Formula  Case  Functional  Remark  Result
amorphous SiOₓ with x = 1.75 (modelled as Si40O70)  reaction Si-O + HF → Si-F + H-O of one molecule with one Si-O bond, at one 1.62 Å bond picked as typical, with the attacked Si bonded to 4 O, and the leaving O to 2 Si at an angle of 125° to the bond, in the product  r2SCAN+rVV10  the glass is a bond-switching model; the attacked bond doesn't fully break  Bader atomic charge Q of the attacked silicon centre 3.28 e; q_Bader(leaving O) -1.51 e; Bader charge on the F atom of the molecule -0.86 e; transferred-H Bader charge 0.69 e
amorphous SiO2 with one OH group per six Si atoms (Si36O75H6 model)  reaction Si-OH + HF → Si-F + H2O of one molecule with one Si-OH bond, at one 1.61 Å bond picked as typical, with the attacked Si bonded to 4 O, and the leaving O to 1 H and 1 Si at an angle of 127° to the bond, at the transition state  r2SCAN+rVV10  the glass is a bond-switching model; the highest of 2 saddles  Bader atomic charge Q of the attacked silicon centre 3.27 e; q_Bader(leaving O) -1.43 e; Bader charge on the F atom of the molecule -0.81 e; transferred-H Bader charge 0.69 e
organosilicate glass (SiCOH) with one methyl group to each Si (modelled as Si22C22O33H66)  reaction Si-CH3 + HF → Si-F + CH4 of one molecule with one Si-CH3 bond, at one 1.84 Å bond picked as typical, with the attacked Si bonded to 3 O and 1 C, and the leaving C to 3 H and 1 Si at angles of 110°, 111° and 112° to the bond, with the molecule beside it, before it reacts  r2SCAN+rVV10  the glass is a bond-switching model  Bader atomic charge Q of the attacked silicon centre 3.16 e; q_Bader(leaving C) -0.74 e; Bader charge on the F atom of the molecule -0.80 e; transferred-H Bader charge 0.75 e
SiN:H (amorphous, H content 20 at.%, model Si44N62H26)  reaction Si-N + HF → Si-F + H-N of one molecule with one Si-N bond, at one 1.78 Å bond picked for a low transition state, with the attacked Si bonded to 4 N, and the leaving N to 1 H and 2 Si at angles of 112° and 133° to the bond, before the molecule comes  r2SCAN+rVV10  the glass is a bond-switching model  Bader atomic charge Q of the attacked silicon centre 3.04 e; q_Bader(leaving N) -1.94 e
glassy phosphosilicate network of composition Si32P4O74 with 0.125 P atoms per Si  reaction Si-O + H2O → Si-OH + H-O of one molecule with one Si-O bond, final state, one representative site with initial d(Si–O) = 1.6 Å and ∠Si–O–Si = 161°, attacked Si neighbors 4 O, leaving O neighbors 2 Si  r2SCAN+rVV10  the glass is a bond-switching model  Bader atomic charge Q of the attacked silicon centre 3.26 e; q_Bader(leaving O) -1.46 e; Bader charge on the O atom of the molecule -1.45 e; transferred-H Bader charge 0.65 e
amorphous carbon-doped silicon oxide (SiCOH) with a methyl/Si molar ratio of one third (represented by Si30C10O55H30)  reaction Si-CH3 + HF → Si-F + CH4 of one molecule with one Si-CH3 bond, one bond picked for low TS energy, initial length 1.83 Å, attacked Si coordination: 3 O + 1 C, leaving C coordination: 3 H + 1 Si (109°, 111°, 113° to the bond), values for the product  r2SCAN+rVV10  the glass is a bond-switching model  Bader atomic charge Q of the attacked silicon centre 3.28 e; Bader charge on the F atom of the molecule -0.84 e
a-SiC:H with 42 at.% H (modeled as Si40C44H60)  reaction Si-H + H2 → Si-H + H2 of one molecule with one Si-H bond, at one 1.48 Å bond picked as typical, with the attacked Si bonded to H at 1.48, C at 1.85, C at 1.87 and C at 1.89 Å, and the leaving H to 1 Si, with the molecule beside it, before it reacts  r2SCAN+rVV10  the glass is a bond-switching model  Bader atomic charge Q of the attacked silicon centre 2.75 e; q_Bader(leaving H) -0.66 e; partial charge (Bader) on the attacking H of the molecule 0.00 e; transferred-H Bader charge -0.01 e
Si2N2O (amorphous)  reaction Si-O + HF → Si-F + H-O of one molecule with one Si-O bond, at one 1.68 Å bond picked for a low product, with the attacked Si bonded to 3 O and 1 N, and the leaving O to 2 Si at an angle of 89° to the bond, before the molecule comes  r2SCAN+rVV10  a learned potential made the glass  Bader atomic charge Q of the attacked silicon centre 3.18 e; q_Bader(leaving O) -1.63 e